La12Ni6Ag (space group Im-3, no. 204) was studied in r2SCAN meta-GGA, where its elastic constant (C11) equals 57.4 GPa, its elastic constant (C12) equals 27.8 GPa and its elastic constant (C44) equals 10.1 GPa.
Ni3Pd2AuSe8 (space group R3m) was studied in r2SCAN meta-GGA, where its elastic constant (C11) equals 119 GPa, its elastic constant (C12) equals 74.7 GPa, its elastic constant (C13) equals 77.5 GPa, its elastic constant (C33) equals 137 GPa, its elastic constant (C44) equals 17.5 GPa and its elastic constant (C14) equals 4.1 GPa.
Within r2SCAN meta-GGA, K2MnCr2S6 (space group C2/m, no. 12) is found to have an elastic constant (C11) of 115 GPa, an elastic constant (C12) of 28.7 GPa, an elastic constant (C13) of 22.1 GPa, an elastic constant (C22) of 116 GPa, an elastic constant (C23) of 22.2 GPa and an elastic constant (C33) of 74.4 GPa.
Within r2SCAN meta-GGA, Ti5WC6 (space group C2/m) is found to have an elastic constant (C46) of 14.5 GPa.
Within r²SCAN+rVV10, AuSn3Se2 (space group I4/mmm, no. 139) is found to have an elastic constant (C11) of 91.8 GPa, an elastic constant (C12) of 70.0 GPa, an elastic constant (C13) of 25.2 GPa, an elastic constant (C33) of 153 GPa, an elastic constant (C44) of 15.9 GPa and an elastic constant (C66) of 58.0 GPa.
BiSeI (space group Pnma, no. 62) was studied in r²SCAN+rVV10, where its elastic constant (C11) equals 32.3 GPa, its elastic constant (C12) equals 10.5 GPa, its elastic constant (C13) equals 13.4 GPa, its elastic constant (C22) equals 54.8 GPa, its elastic constant (C23) equals 16.3 GPa and its elastic constant (C33) equals 25.9 GPa.
TiFeCoIn (space group F-43m, no. 216) was studied in r2SCAN meta-GGA, where its elastic constant (C11) equals 210 GPa, its elastic constant (C12) equals 94.1 GPa and its elastic constant (C44) equals 91.1 GPa.
Within r2SCAN meta-GGA, HfCoP (space group Pnma, no. 62) is found to have an elastic constant (C11) of 374 GPa, an elastic constant (C12) of 151 GPa, an elastic constant (C13) of 131 GPa, an elastic constant (C22) of 368 GPa, an elastic constant (C23) of 153 GPa and an elastic constant (C33) of 367 GPa.
Within r²SCAN+rVV10, C10H12O3 (space group P21) is found to have an elastic constant (C44) of 5.3 GPa, an elastic constant (C55) of 5.7 GPa, an elastic constant (C66) of 6.7 GPa, an elastic constant (C15) of -3.7 GPa, an elastic constant (C25) of 0.4 GPa and an elastic constant (C35) of -4.6 GPa.
Within r²SCAN+U+rVV10, K3TiCl6 (space group P2_1/c, no. 14) is found to have an elastic constant (C11) of 39.2 GPa, an elastic constant (C12) of 18.0 GPa, an elastic constant (C13) of 13.6 GPa, an elastic constant (C22) of 33.7 GPa, an elastic constant (C23) of 14.7 GPa and an elastic constant (C33) of 36.0 GPa.
MnInTeO6 (space group Pc) was studied in r²SCAN+U, where its elastic constant (C11) equals 213 GPa, its elastic constant (C12) equals 135 GPa, its elastic constant (C13) equals 149 GPa, its elastic constant (C22) equals 209 GPa, its elastic constant (C23) equals 146 GPa and its elastic constant (C33) equals 357 GPa.
Within r²SCAN+rVV10, PtAlTe4 (space group C2/m, no. 12) is found to have an elastic constant (C44) of 22.9 GPa, an elastic constant (C55) of 20.1 GPa, an elastic constant (C66) of 29.8 GPa, an elastic constant (C15) of -2.2 GPa, an elastic constant (C25) of -9.3 GPa and an elastic constant (C35) of -22.7 GPa.